Computed values

r2SCAN meta-GGA gives rock-salt VN (Fm-3m) a root-mean-square displacement of V along one axis at 298 K of 0.063 Å and a root-mean-square displacement of N along one axis at 298 K of 0.060 Å.

r2SCAN meta-GGA gives orthorhombic CaSF (Cmce) a root-mean-square displacement of Ca along one axis at 298 K of 0.091 Å, a root-mean-square displacement of S along one axis at 298 K of 0.096 Å and a root-mean-square displacement of F along one axis at 298 K of 0.103 Å.

r2SCAN+rVV10 predicts that orthorhombic K2CuVS4 (Fddd) has a root-mean-square displacement of K along one axis at 298 K of 0.155 Å, a root-mean-square displacement of Cu along one axis at 298 K of 0.132 Å, a root-mean-square displacement of V along one axis at 298 K of 0.104 Å and a root-mean-square displacement of S along one axis at 298 K of 0.130 Å.

r2SCAN meta-GGA gives trigonal Ba4Ir2O9 (P-3m1) a root-mean-square displacement of Ba along one axis at 298 K of 0.089 Å, a root-mean-square displacement of Ir along one axis at 298 K of 0.061 Å and a root-mean-square displacement of O along one axis at 298 K of 0.108 Å.

r2SCAN meta-GGA predicts that CuAl2O4 (I41/amd) has a root-mean-square displacement of Cu along one axis at 298 K of 0.099 Å, a root-mean-square displacement of Al along one axis at 298 K of 0.062 Å and a root-mean-square displacement of O along one axis at 298 K of 0.064 Å.

r2SCAN meta-GGA gives MgCdPu2O8 (Cmmm) a root-mean-square displacement of Mg along one axis at 298 K of 0.083 Å, a root-mean-square displacement of Cd along one axis at 298 K of 0.082 Å, a root-mean-square displacement of Pu along one axis at 298 K of 0.063 Å and a root-mean-square displacement of O along one axis at 298 K of 0.093 Å.

r2SCAN+rVV10 gives monoclinic BaSeF (C2/m) a root-mean-square displacement of Ba along one axis at 298 K of 0.105 Å, a root-mean-square displacement of Se along one axis at 298 K of 0.119 Å and a root-mean-square displacement of F along one axis at 298 K of 0.120 Å.

r2SCAN meta-GGA gives orthorhombic Sr2ZnO3 (Pnma) a root-mean-square displacement of Sr along one axis at 298 K of 0.079 Å, a root-mean-square displacement of Zn along one axis at 298 K of 0.078 Å and a root-mean-square displacement of O along one axis at 298 K of 0.086 Å.

r2SCAN meta-GGA predicts that YNb3S6 (P63/mcm) has a root-mean-square displacement of Y along one axis at 298 K of 0.080 Å, a root-mean-square displacement of Nb along one axis at 298 K of 0.060 Å and a root-mean-square displacement of S along one axis at 298 K of 0.073 Å.

r2SCAN meta-GGA predicts that monoclinic Bi2W3O10(TeO3)2 (C2/c) has a root-mean-square displacement of Bi along one axis at 298 K of 0.092 Å, a root-mean-square displacement of W along one axis at 298 K of 0.072 Å, a root-mean-square displacement of Te along one axis at 298 K of 0.088 Å and a root-mean-square displacement of O along one axis at 298 K of 0.103 Å.

r2SCAN meta-GGA gives monoclinic YSc5N6 (C2/m) a root-mean-square displacement of Y along one axis at 298 K of 0.052 Å, a root-mean-square displacement of Sc along one axis at 298 K of 0.059 Å and a root-mean-square displacement of N along one axis at 298 K of 0.064 Å.

r2SCAN meta-GGA predicts that orthorhombic Y2ZrO5 (Pnma) has a root-mean-square displacement of Y along one axis at 298 K of 0.061 Å, a root-mean-square displacement of Zr along one axis at 298 K of 0.053 Å and a root-mean-square displacement of O along one axis at 298 K of 0.070 Å.

r2SCAN+U gives Ni2NbBO6 (Pnma) a root-mean-square displacement of Ni along one axis at 298 K of 0.064 Å, a root-mean-square displacement of Nb along one axis at 298 K of 0.056 Å, a root-mean-square displacement of B along one axis at 298 K of 0.064 Å and a root-mean-square displacement of O along one axis at 298 K of 0.069 Å.

r2SCAN+U predicts that monoclinic Ba3MgMo2O9 (C2) has a root-mean-square displacement of Ba along one axis at 298 K of 0.076 Å, a root-mean-square displacement of Mg along one axis at 298 K of 0.073 Å, a root-mean-square displacement of Mo along one axis at 298 K of 0.055 Å and a root-mean-square displacement of O along one axis at 298 K of 0.082 Å.

r2SCAN+U gives ZnFeP2O7 (P-1) a root-mean-square displacement of Zn along one axis at 298 K of 0.088 Å, a root-mean-square displacement of Fe along one axis at 298 K of 0.087 Å, a root-mean-square displacement of P along one axis at 298 K of 0.069 Å and a root-mean-square displacement of O along one axis at 298 K of 0.096 Å.

r2SCAN+rVV10 gives rhombohedral As2Te2Se (R-3m) a root-mean-square displacement of As along one axis at 298 K of 0.147 Å, a root-mean-square displacement of Te along one axis at 298 K of 0.105 Å and a root-mean-square displacement of Se along one axis at 298 K of 0.119 Å.

r2SCAN+U gives rhombohedral FeScF6 (R-3) a root-mean-square displacement of Fe along one axis at 298 K of 0.078 Å, a root-mean-square displacement of Sc along one axis at 298 K of 0.079 Å and a root-mean-square displacement of F along one axis at 298 K of 0.121 Å.

r2SCAN meta-GGA predicts that Ba3ZrSn2O9 (P-3m1) has a root-mean-square displacement of Ba along one axis at 298 K of 0.076 Å, a root-mean-square displacement of Zr along one axis at 298 K of 0.053 Å, a root-mean-square displacement of Sn along one axis at 298 K of 0.050 Å and a root-mean-square displacement of O along one axis at 298 K of 0.088 Å.

r2SCAN meta-GGA predicts that LiCu2BP2O8(OH)2 (C2/c) has a root-mean-square displacement of Li along one axis at 298 K of 0.157 Å, a root-mean-square displacement of Cu along one axis at 298 K of 0.085 Å, a root-mean-square displacement of H along one axis at 298 K of 0.199 Å, a root-mean-square displacement of B along one axis at 298 K of 0.082 Å, a root-mean-square displacement of P along one axis at 298 K of 0.070 Å and a root-mean-square displacement of O along one axis at 298 K of 0.093 Å.

r2SCAN meta-GGA predicts that cubic AgCo5S8 (F-43m) has a root-mean-square displacement of Ag along one axis at 298 K of 0.091 Å, a root-mean-square displacement of Co along one axis at 298 K of 0.073 Å and a root-mean-square displacement of S along one axis at 298 K of 0.077 Å.

r2SCAN meta-GGA gives NaAlO2 (Pna21) a root-mean-square displacement of Na along one axis at 298 K of 0.109 Å, a root-mean-square displacement of Al along one axis at 298 K of 0.071 Å and a root-mean-square displacement of O along one axis at 298 K of 0.090 Å.

r2SCAN meta-GGA gives palladinite (palladium oxide) a root-mean-square displacement of Pd along one axis at 298 K of 0.067 Å and a root-mean-square displacement of O along one axis at 298 K of 0.075 Å.

r2SCAN meta-GGA predicts that Zr2V3Ru (P63/mmc) has a root-mean-square displacement of Zr along one axis at 298 K of 0.067 Å, a root-mean-square displacement of V along one axis at 298 K of 0.073 Å and a root-mean-square displacement of Ru along one axis at 298 K of 0.063 Å.

r2SCAN meta-GGA gives tetragonal Ba2CuO2Se (P4/mmm) a root-mean-square displacement of Ba along one axis at 298 K of 0.086 Å, a root-mean-square displacement of Cu along one axis at 298 K of 0.079 Å, a root-mean-square displacement of O along one axis at 298 K of 0.092 Å and a root-mean-square displacement of Se along one axis at 298 K of 0.098 Å.

r2SCAN meta-GGA predicts that tetragonal Cu2HgO4 (I41/amd) has a root-mean-square displacement of Cu along one axis at 298 K of 0.104 Å, a root-mean-square displacement of Hg along one axis at 298 K of 0.147 Å and a root-mean-square displacement of O along one axis at 298 K of 0.113 Å.

r2SCAN meta-GGA gives Sr5(AsO4)3F apatite a root-mean-square displacement of Sr along one axis at 298 K of 0.093 Å, a root-mean-square displacement of As along one axis at 298 K of 0.077 Å, a root-mean-square displacement of O along one axis at 298 K of 0.120 Å and a root-mean-square displacement of F along one axis at 298 K of 0.147 Å.

r2SCAN meta-GGA gives B2 W0.5Mo0.5 a root-mean-square displacement of W along one axis at 298 K of 0.049 Å and a root-mean-square displacement of Mo along one axis at 298 K of 0.048 Å.

r2SCAN+U predicts that beta-MnO2 (P42/mnm) has a root-mean-square displacement of Mn along one axis at 298 K of 0.050 Å and a root-mean-square displacement of O along one axis at 298 K of 0.066 Å.

r2SCAN meta-GGA gives tetragonal BaBe2N2 (I4/mcm) a root-mean-square displacement of Ba along one axis at 298 K of 0.082 Å, a root-mean-square displacement of Be along one axis at 298 K of 0.076 Å and a root-mean-square displacement of N along one axis at 298 K of 0.088 Å.

r2SCAN+rVV10 gives Li3(TeO3)(OH) (P21/m) a root-mean-square displacement of Li along one axis at 298 K of 0.121 Å, a root-mean-square displacement of H along one axis at 298 K of 0.186 Å, a root-mean-square displacement of Te along one axis at 298 K of 0.095 Å and a root-mean-square displacement of O along one axis at 298 K of 0.114 Å.

r2SCAN meta-GGA gives tetragonal K3PtH5 (P4/mbm) a root-mean-square displacement of K along one axis at 298 K of 0.171 Å, a root-mean-square displacement of Pt along one axis at 298 K of 0.130 Å and a root-mean-square displacement of H along one axis at 298 K of 0.229 Å.

r2SCAN meta-GGA predicts that V2Cr2C3 (C2/m) has a root-mean-square displacement of V along one axis at 298 K of 0.054 Å, a root-mean-square displacement of Cr along one axis at 298 K of 0.059 Å and a root-mean-square displacement of C along one axis at 298 K of 0.060 Å.